HSE06 hybrid DFT gives the vacancy–vacancy complex (Vac_C–Vac_Si) in 3C-silicon carbide (F-43m, #216) (3C polytype, charge +1, spin 3/2, about C3v symmetry, nucleus: C with 3 Si at 1.84 to 1.85 Å, with the most spin, mean of 3 alike) (remark: a state with opposed spins is lower; not HSE06's ground state) an isotropic ¹³C hyperfine coupling constant of 35.7 MHz, a dipolar ¹³C hyperfine coupling constant T (A∥ = a_iso + 2T) of 21.4 MHz, an atomic spin population (Voronoi partitioning) of 0.771 electrons, a s-projected spin magnetization within the atom's PAW sphere of 0.028 electrons and an atomic p spin population ρ_p (PAW sphere) of 0.363 electrons.